First-principles data

- HfZrTiN3 in C2/m, -0.5% (001) biaxial strain: DFT-r2SCAN volume 11.0 Å³ per atom